Simulation summary

Calculations on P21/c ZrO2 co-doped with 6.25% Al and 6.25% Ga on the cation sublattice, charge-compensated by vacancies on 3.12% of O sites (fully relaxed, single Zr28Al2Ga2O62 SQS) with PBEsol (remark: not checked against measurements; the polar phase is strongly distorted) yield an energy relative to the polar orthorhombic Pca2_1 phase of -45.3 meV per formula unit.
Calculations on tetragonal (P42/nmc) ZrO2 with Y on 12.5% of the cation sites and compensating vacancies on 3.12% of the O sites, with the dopants clustered on neighbouring sites (no external stress, supercell composition Zr28Y4O62) with r2SCAN (remark: the same calculation in r2SCAN+rVV10 missed its lab check; the polar phase is strongly distorted) yield an energy relative to the polar orthorhombic Pca2_1 phase of -24.4 meV per formula unit.
With r2SCAN, we obtain for tetragonal (P42/nmc) Hf0.5Zr0.5O2 with Al on 3.12% of the cation sites and F on 1.56% of the anion sites (stress-free, one quasi-random Zr16Hf15AlO63F cell) (remark: the same calculation in r2SCAN+rVV10 missed its lab check; the tetragonal cell has distorted in this method) an energy relative to the polar orthorhombic Pca2_1 phase of 39.9 meV per formula unit.
With r²SCAN+rVV10, we obtain for tetragonal (P42/nmc) HfO2 with Lu on 12.5% of the cation sites and Ta on 12.5% of the cation sites (stress-free, one quasi-random Hf24Lu4Ta4O64 cell) (remark: this method missed its lab check) an energy relative to the polar orthorhombic Pca2_1 phase of 38.5 meV per formula unit.
Calculations on Si-doped monoclinic HfO2 (P21/c) with 9.38% of cation sites substituted (fully relaxed, single Hf29Si3O64 SQS) with r²SCAN+rVV10 (remark: not checked against measurements; the polar phase is strongly distorted; the monoclinic phase is strongly distorted) yield an energy relative to the polar orthorhombic Pca2_1 phase of -34.7 meV per formula unit.
Calculations on the nonpolar orthorhombic Pbcn polymorph of HfO2 at cation fractions of 3.12% Y and 3.12% Nb (fully relaxed, single Hf30YNbO64 SQS) with LDA (remark: not checked against measurements) yield an energy relative to the polar orthorhombic Pca2_1 phase of 120.5 meV per formula unit.
Calculations on (La,Ti):Hf0.5Zr0.5O2, tetragonal P42/nmc, 6.25% La plus 3.12% Ti cation-site substitution with compensating vacancies on 1.56% of O sites (fully relaxed, single Zr15Hf14La2TiO63 SQS) with r²SCAN+rVV10 (remark: this method missed its lab check) yield an energy relative to the polar orthorhombic Pca2_1 phase of 6.7 meV per formula unit.
With LDA, we obtain for Hf0.5Zr0.5O2 in the antipolar Pbca structure with a cation-site Si doping level of 9.38% (fully relaxed, single Zr15Hf14Si3O64 SQS) (remark: not checked against measurements) an energy relative to the polar orthorhombic Pca2_1 phase of 23.6 meV per formula unit.
Calculations on P21/c HfO2 co-doped with 3.12% La and 3.12% Gd on the cation sublattice, charge-compensated by vacancies on 1.56% of O sites (fully relaxed, single Hf30LaGdO63 SQS) with LDA (remark: not checked against measurements) yield an energy relative to the polar orthorhombic Pca2_1 phase of -27.1 meV per formula unit.
With r2SCAN, we obtain for monoclinic (P21/c) Hf0.5Zr0.5O2 with Ce on 6.25% of the cation sites (stress-free, one quasi-random Hf15Zr15Ce2O64 cell) (remark: not checked against measurements) an energy relative to the polar orthorhombic Pca2_1 phase of -41.1 meV per formula unit.
With LDA, we obtain for ZrO2:Ni (3.12 cat%) in the monoclinic P21/c phase with compensating V_O on 1.56% of sites (fully relaxed, single Zr31NiO63 SQS) (remark: not checked against measurements) an energy relative to the polar orthorhombic Pca2_1 phase of -31.7 meV per formula unit.
Calculations on Hf0.5Zr0.5O2:Ba (9.38 cat%) in the monoclinic P21/c phase with compensating V_O on 4.69% of sites (fully relaxed, single Zr15Hf14Ba3O61 SQS) with LDA (remark: not checked against measurements; a more distorted form of the stress-free polar phase is lower) yield an energy relative to the polar orthorhombic Pca2_1 phase of -20.6 meV per formula unit.
With r2SCAN, we obtain for antipolar orthorhombic HfO2 (space group Pbca) with substitutional tin at 6.25% of cation sites and charge-uncompensated vacancies at 1.56% of O sites (fully relaxed, single Hf30Sn2O63 SQS) (remark: not checked against measurements) an energy relative to the polar orthorhombic Pca2_1 phase of -9.2 meV per formula unit.
With LDA, we obtain for the tetragonal polymorph of Hf0.5Zr0.5O2 (P42/nmc) with germanium replacing 18.8% of the host cations (fully relaxed, single Hf13Zr13Ge6O64 SQS) (remark: the same calculation in r2SCAN+rVV10 missed its lab check; the polar phase is strongly distorted; the tetragonal cell is distorted, and is tetragonal only on average) an energy relative to the polar orthorhombic Pca2_1 phase of -40.4 meV per formula unit.
Calculations on antipolar orthorhombic (Pbca) ZrO2 with Nd on 6.25% of the cation sites and compensating vacancies on 1.56% of the O sites (stress-free, one quasi-random Zr30Nd2O63 cell) with r2SCAN (remark: not checked against measurements) yield an energy relative to the polar orthorhombic Pca2_1 phase of -3.5 meV per formula unit.
With PBEsol, we obtain for a Pbcn-phase HfO2 supercell with substitutional doping of 12.5 V per 100 cations and 6.25 N per 100 anions (fully relaxed, single Hf28V4O60N4 SQS) (remark: not checked against measurements) an energy relative to the polar orthorhombic Pca2_1 phase of 23.4 meV per formula unit.
Calculations on P21/c HfO2 co-doped with 6.25% Gd and 3.12% Ti on the cation sublattice, charge-compensated by vacancies on 1.56% of O sites (fully relaxed, single Hf29Gd2TiO63 SQS) with HSE06 on r²SCAN+rVV10 geometries (remark: not checked against measurements) yield an energy relative to the polar orthorhombic Pca2_1 phase of -62.5 meV per formula unit.
With HSE06 on r²SCAN+rVV10 geometries, we obtain for ZrO2:Pb (9.38 cat%) in the monoclinic P21/c phase with compensating V_O on 4.69% of sites (fully relaxed, single Zr29Pb3O61 SQS) (remark: not checked against measurements) an energy relative to the polar orthorhombic Pca2_1 phase of -14.9 meV per formula unit.
With r²SCAN+rVV10, we obtain for antipolar Pbca-HfO2 with 3.12% O-site vacancies that are not charge-compensated (no external stress, supercell composition Hf32O62) (remark: not checked against measurements) an energy relative to the polar orthorhombic Pca2_1 phase of -19.8 meV per formula unit.
Calculations on non-polar orthorhombic (Pbcn) Hf0.5Zr0.5O2 with Al on 6.25% of the cation sites and Ta on 6.25% of the cation sites (stress-free, one quasi-random Hf14Zr14Al2Ta2O64 cell) with PBEsol (remark: not checked against measurements) yield an energy relative to the polar orthorhombic Pca2_1 phase of 45.6 meV per formula unit.
Calculations on (Sc, Nb) co-doped monoclinic HfO2 (P21/c) with 12.5% Sc and 12.5% Nb on the cation sites (fully relaxed, single Hf24Sc4Nb4O64 SQS) with r2SCAN (remark: not checked against measurements) yield an energy relative to the polar orthorhombic Pca2_1 phase of -59.6 meV per formula unit.
Calculations on Hf0.5Zr0.5O2 + 6.25 at.% Pb (cation basis), orthorhombic Pbca, antipolar, with 3.12% of O sites empty to balance the dopant charge (fully relaxed, single Hf15Zr15Pb2O62 SQS) with r²SCAN+rVV10 (remark: not checked against measurements) yield an energy relative to the polar orthorhombic Pca2_1 phase of -17.2 meV per formula unit.
Calculations on tetragonal ZrO2:La,Nb (P42/nmc, 12.5% La and 12.5% Nb relative to all cations) (fully relaxed, single Zr24La4Nb4O64 SQS) with LDA (remark: the same calculation in r2SCAN+rVV10 missed its lab check; the polar phase is strongly distorted) yield an energy relative to the polar orthorhombic Pca2_1 phase of -51.1 meV per formula unit.
With HSE06 on r²SCAN+rVV10 geometries, we obtain for the tetragonal polymorph of ZrO2 (P42/nmc) with tellurium replacing 12.5% of the host cations (fully relaxed, single Zr28Te4O64 SQS) (remark: the same calculation in r2SCAN+rVV10 missed its lab check) an energy relative to the polar orthorhombic Pca2_1 phase of 61.1 meV per formula unit.